Compound & Theory & Remark & Energy of formation from CH₄(g), NH₃(g) and H₂(g) [eV] \\
\hline
CH₃N(ads) on Si-terminated TiSi₂(111), C54 phase & r²SCAN+rVV10//rev-vdW-DF2 & the same calculation in rev-vdW-DF2 missed its lab check & 0.46 \\